Calculated properties

Compound, Space group, System, Functional, Remark, ΔE_S (RPBE) [eV]
ScNi5, P6/mmm, "(0001) surface, slab: large", RPBE, -, -2.18
Pd4AlSi, Pmc21, slab: large, RPBE, −0.80 eV on another face, -1.307
Ni3Rh2(110) slab, "Immm, no. 71", slab: large, RPBE, -, -1.791
LiSc4Pt3(114) slab, "I4/mmm, no. 139", slab: large, RPBE, -, -2.88
ThCu3, Cmcm, (010) surface, RPBE, -, -2.874
Th2NiRu(001) slab, "P21/m, no. 11", slab: large, RPBE, -, -2.325
NiPt2Zn(110) slab, "Cmmm, no. 65", slab: large, RPBE, -, -1.52
FeCo6Ge(0001) slab, "P-6m2, no. 187", slab: large, RPBE, -, -1.79
Lu2MoTc3, "P63/mmc, no. 194", -, RPBE, −2.98 eV on another face, -2.73